TiNbMnRu (P4mm), vanadium substituting for Mn, 1 out of 8 by hybrid DFT (HSE06) => DOS within ~0.4 eV of EF 0.290 states/eV per atom
Hf3AlN (Cmcm) by hybrid DFT (HSE06) => DOS within ~0.4 eV of EF 0.378 states/eV per atom
BaCaAsF, thin film exposing the (101) face, roughly 8 angstroms thick, using the ordered phase's crystallographic axes by DFT (PBEsol) => calculated smallest direct gap 1.465 eV
V13Cr3 (Amm2), neutral H_i defect, 32 atoms/cell by DFT (PBEsol) => DOS within ~0.4 eV of EF 1.314 states/eV per atom
Ca3RuO6 (R-3) by TM (remark: doubtful) => calculated widest band gap in the vicinity of the Fermi level 0.320 eV
WOCl4 (I4), Ta_W defect, 1 out of 5 by DFT (LDA) (remark: doubtful: the moment doesn't fit the electron count, so bands are partly filled on this k-mesh) => total spin moment per cell 0.838 Bohr magnetons, max. atomic spin moment ms 0.065 Bohr magnetons
SrPtGa3 (Cmcm) by MACE-MPA-0 (machine-learned potential) => lowest Γ-point phonon frequency excluding acoustic modes (imaginary reported as negative) 39.85 1/cm
2H-TaS2 (P63/mmc), Sb_S defect, 1 out of 16 by optB86b-vdW (remark: doubtful: it includes the strain energy of another functional's geometry) => ΔE_sub 2.45 eV
La3InO3 (C2/m), neutral V_O defect (site 3 of 3), 28-atom supercell, referenced to the pure elements by hybrid DFT (HSE06) (remark: doubtful: it includes the strain energy of another functional's geometry) => formation enthalpy 6.25 eV
Ba2CaTaO6 (010) surface (C2/m), 5.9 Å slab by HISS (remark: doubtful: it includes the strain energy of another functional's geometry) => surface formation energy 1.04 J/m2
KLaS2 (R-3m), (11-20) surface, 4.2 Å film by DFT (r2SCAN) => calculated smallest direct gap 3.430 eV
MgRu2Sn2 (P4/mbm), neutral Mg_Ru defect, 30 atoms/cell by hybrid DFT (HSE06) => DOS within ~0.4 eV of EF 0.276 states/eV per atom
Sn2BiSbTe5 (Cm) by TM (remark: doubtful: it includes the strain energy of another functional's geometry) => ΔHf -0.19 eV/atom
CdHg6SeTeS5 (Cm) by DFT (r2SCAN) => mean Te–neighbor distance (4 nearest neighbors) 2.807 Å, mean S–neighbor distance (4 nearest neighbors) 2.576 Å
LaIr2Ga2 (P4/nmm), (100) surface, 6.4 Å film by MS-PBEl => vacuum work function 3.93 eV
Ag9Cu (110) surface (P4/m), 9.0 Å slab by DFT (LDA) (remark: doubtful: it includes the strain energy of another functional's geometry) => surface formation energy 1.66 J/m2
SrInAlGe2 (11-20) surface (P3m1), 8.7 Å slab by DFT (PBEsol) => surface formation energy 0.70 J/m2
CrB-type ZrSi, Ga_Si defect, 1 out of 12 by hybrid DFT (HSE06) => DOS within ~0.4 eV of EF 0.244 states/eV per atom
TiMn2Ga3 (Cmmm), (100) surface, 3.8 Å film by DFT (r2SCAN) (remark: doubtful) => DOS within ~0.2 eV of EF 0.468 states/eV per atom, spin polarization ratio near the Fermi energy -9.95 %, max. atomic spin moment ms 4.055 Bohr magnetons
Al4NP3 (R3m), (11-20) surface, 3.7 Å film by hybrid DFT (HSE06) => ionization potential (IP) 6.43 eV
CdTe (P42/mnm) by hybrid DFT (HSE06) => calculated Eg 1.64 eV; vs experiment: CdTe (phase not stated): band gap 1.5 eV (rounded value)
CsRbCaCl4, (100) film, about 8 Å thick by DFT (r2SCAN) => ionization potential (IP) 6.25 eV
BaPdO3 (P63mc) by DFT (PBEsol) (remark: without LO-TO splitting) => highest-frequency Γ mode without LO–TO splitting 600 1/cm
SnPt7Al4 (Cm), middle pair by hybrid DFT (HSE06) (remark: doubtful: it includes the strain energy of another functional's geometry) => pair interaction energy E_int (negative values indicate attraction) 0.395 eV
Zr3Co2PdAl3 (10-10) surface (P-62m), 6.0 Å slab by hybrid DFT (HSE06) => calculated Eg 0.00 eV
HfNbSe2Te2 (Cm) by r2SCAN+D3(BJ) => volume per atom 26.1 Å³/atom
Hf6C (P-31m), neutral V_Hf defect, supercell size: 28 atoms, chemical potential limit: C-rich by OFR2 (remark: doubtful: it includes the strain energy of another functional's geometry) => formation enthalpy 3.41 eV
Ta3NbC5 (Cm) by DFT (LDA) (remark: doubtful: it includes the strain energy of another functional's geometry) => formation energy referenced to the I4/m phases of Ta4C5 and Nb4C5 0.462 meV/atom
BaRh2GaAs (I4mm) by DFT (PBEsol) => DOS within ~0.2 eV of EF 0.303 states/eV per atom, Hill shear modulus 44.45 GPa, Hill Young's modulus EH 110.5 GPa, elastic stiffness coefficient c11 157.6 GPa, elastic stiffness coefficient c12 64.75 GPa, elastic stiffness coefficient c13 50.34 GPa
Al3PAs2 (110) surface (Cmc21), 11.9 Å slab by DFT (r2SCAN) => ionization potential (IP) 5.78 eV
BaIr2B2 (I4/mmm), neutral Ba vacancy, 25-atom cell by r2SCAN+rVV10 => DOS within ~0.4 eV of EF 0.288 states/eV per atom
Co2Ru4Ge2Si (Amm2) by r2SCAN+rVV10 => ΔHf -0.13 eV/atom